1. aminated (001) surface of monoclinic HfO₂ with 3.8 bridging NH₂ and 3.8 bridging OH groups per nm², C atom (in C7H5CoO2; bonded to O and Co, and to N of the surface) of reacted CoCp(CO)2 (turned into C7H7CoNO2 (with NH2 from the slab, on Hf)), at a coverage of 0.95/nm²: r2SCAN on r2SCAN+rVV10 geometries (remark: the surface is metastable, as it has a lower form; other products may be lower) initial-state Bader charge of C (no core hole) 1.21 e
2. pristine β-Si₃N₄(0001), C atom (bonded to 3 H and C; 2.6 Å above the adsorbate-free surface's top heavy atom) of intact adsorbed AlEt3, at a coverage of 0.67/nm²: r2SCAN on r2SCAN+rVV10 geometries (remark: the surface is metastable, as it has a lower form; at best metastable, as a reacted form is lower) initial-state Bader charge of C (no core hole) 0.00 e, atoms-in-molecules (AIM) charge on C with the core vacancy present and its charge counted -1.09 e, increase in the adsorbate's Bader electron population with the core hole (an overestimate of the charge transfer) 0.15
3. (2×2)-O_hcp/Ru(0001) at θ_O = 0.25, C atom (bonded to 3 F, and to Ru of the surface) of intact adsorbed CF3, at a coverage of 0.99/nm²: r2SCAN on r2SCAN+rVV10 geometries initial-state Bader charge of C (no core hole) 1.59 e, atoms-in-molecules (AIM) charge on C with the core vacancy present and its charge counted 0.87 e, increase in the adsorbate's Bader electron population with the core hole (an overestimate of the charge transfer) 0.62
4. clean AlN(10-10) surface, C atom (bonded to O and W; C-O 1.14 Å, C-W 2.05 Å; one of 2 alike) of intact adsorbed W(CO)6, at a coverage of 1.08/nm²: r2SCAN on r2SCAN+rVV10 geometries (remark: at best metastable, as a reacted form is lower; a bond of the surface opens) initial-state Bader charge of C (no core hole) 0.84 e, atoms-in-molecules (AIM) charge on C with the core vacancy present and its charge counted 0.29 e, increase in the adsorbate's Bader electron population with the core hole (an overestimate of the charge transfer) 0.28, difference between the highest and lowest initial-state C 1s shifts of like atoms 0.08 eV
5. α-cristobalite SiO2(101) with 2.4 OSiMe3 and 2.4 OH per nm², C atom (in a molecule with no bond to the surface; bonded to H, O and C) of intact adsorbed benzaldehyde, coverage 0.61 per nm²: r2SCAN on r2SCAN+rVV10 geometries (remark: one of several forms of this termination; at best metastable, as a reacted form is lower) initial-state Bader charge of C (no core hole) 0.92 e
6. clean NiSi(010) (Pnma setting, b the shortest axis), C atom (bonded to 3 H and B, and to Ni of the surface) of intact adsorbed BMe3, at a coverage of 0.89/nm²: r2SCAN on r2SCAN+rVV10 geometries (remark: the thin slab distorts; the surface is metastable, as it has a lower form) initial-state Bader charge of C (no core hole) -0.66 e, atoms-in-molecules (AIM) charge on C with the core vacancy present and its charge counted -1.36 e, increase in the adsorbate's Bader electron population with the core hole (an overestimate of the charge transfer) 0.56
7. clean Mo(110), C atom (in CO; bonded to O, and to 3 Mo of the surface) of the adsorbed product of the step CCTBA → CO* + C11H10Co2O5* (CCTBA dissociates at its Co-C bond), at a coverage of 0.89/nm²: r2SCAN on r2SCAN+rVV10 geometries (remark: the product may have lower forms) initial-state Bader charge of C (no core hole) 0.11 e, atoms-in-molecules (AIM) charge on C with the core vacancy present and its charge counted -0.49 e, increase in the adsorbate's Bader electron population with the core hole (an overestimate of the charge transfer) 1.12
8. clean W(110), C atom (bonded to 3 H and N; one of 8 alike) of intact adsorbed Ti(NMe2)4, at a coverage of 0.88/nm²: r2SCAN on r2SCAN+rVV10 geometries (remark: at best metastable, as a reacted form is lower; the hole is probably overscreened in this small cell; a charge-transfer final state, so the main line may lie higher) atoms-in-molecules (AIM) charge on C with the core vacancy present and its charge counted -0.77 e, increase in the adsorbate's Bader electron population with the core hole (an overestimate of the charge transfer) 0.74
9. clean monoclinic ZrO₂(-111) slab, C atom (bonded to O, and to Zr of the surface) of intact adsorbed CO, at a coverage of 0.75/nm²: r2SCAN on r2SCAN+rVV10 geometries (remark: less sure, as electrons probably drifted into a level that the hole pulls down) atoms-in-molecules (AIM) charge on C with the core vacancy present and its charge counted 0.75 e, increase in the adsorbate's Bader electron population with the core hole (an overestimate of the charge transfer) 0.65
10. clean Ta(110), C atom (in CO; bonded to O, and to 4 Ta of the surface) of the adsorbed product of the step W(CO)5* → W(CO)4* + CO* (earlier: W(CO)6 dissociates at its bond to CO), at a coverage of 0.81/nm²: r2SCAN on r2SCAN+rVV10 geometries (remark: the product may have lower forms) initial-state Bader charge of C (no core hole) -0.40 e, atoms-in-molecules (AIM) charge on C with the core vacancy present and its charge counted -0.82 e, increase in the adsorbate's Bader electron population with the core hole (an overestimate of the charge transfer) 1.02
11. 4H-silicon carbide (P6₃mc), Ge-on-Si substitution neighboring a C-on-Si antisite (Ge_Si–C_Si), 4H, q = 0, Si site with 4 C at 1.89–1.90 Å and Si site with 4 C at 1.88–1.89 Å: r²SCAN Bader atomic charge at a single C site (distance to defect centre: 1.0 Å) -1.72 e, Bader atomic charge at a single C site (distance to defect centre: 1.5 Å) 0.10 e, Bader atomic charge at a single C site (distance to defect centre: 2.2 Å) -2.48 e, C Bader charge averaged over 2 atoms located 2.3 Å from the center of the defect -2.03 e, Si Bader charge averaged over 2 atoms located 2.6 Å from the center of the defect 2.74 e, mean net Bader charge of 2 carbon atoms located 3.1 Å from the center of the defect (algebraically lower of 2 site types there) -2.47 e
12. hydroxylated (001) surface of anatase TiO₂ with 4.7 terminal OH groups per nm², C atom (in C2H8NOTi; bonded to 3 H and N; one of 2 alike) of the adsorbed product of the step (O)2Ti(NMe2)2* + H2O → (O)2Ti(NMe2)(OH)* + HNMe2 (earlier: Ti(NMe2)4 binds at O-H and loses NMe2 as HNMe2, then the grafted group loses NMe2 as HNMe2 to another O-H), at a coverage of 0.78/nm²: r2SCAN on r2SCAN+rVV10 geometries (remark: the real surface's full reconstruction is left out; one NMe2 had taken a further hydrogen beforehand, which the equation doesn't show; the product may have lower forms) initial-state Bader charge of C (no core hole) 0.29 e, atoms-in-molecules (AIM) charge on C with the core vacancy present and its charge counted -0.78 e, increase in the adsorbate's Bader electron population with the core hole (an overestimate of the charge transfer) 0.16
13. Si(111), with one F on each top Si atom, C atom (bonded to H, N and C; one of 2 alike) of intact adsorbed pyridine, coverage 0.87 per nm²: r2SCAN on r2SCAN+rVV10 geometries (remark: an idealized termination) initial-state Bader charge of C (no core hole) 0.40 e
14. clean TiN(100) surface, C atom (in C6H18N3Zr; bonded to 3 H and N; one of 6 alike) of the adsorbed product of the step Zr(NMe2)4 → Zr(NMe2)3* + NMe2*, at a coverage of 0.86/nm²: r2SCAN on r2SCAN+rVV10 geometries (remark: the program warned about the relaxation's electronic state; the product may have lower forms; the hole is probably overscreened in this small cell) atoms-in-molecules (AIM) charge on C with the core vacancy present and its charge counted -0.81 e, increase in the adsorbate's Bader electron population with the core hole (an overestimate of the charge transfer) 0.67
15. clean Cu(111), C atom (bonded to 3 H and C; one of 6 alike) of intact adsorbed W(NtBu)2(NMe2)2, at a coverage of 0.67/nm²: r2SCAN on r2SCAN+rVV10 geometries initial-state Bader charge of C (no core hole) 0.02 e, difference between the highest and lowest initial-state C 1s shifts of like atoms 0.40 eV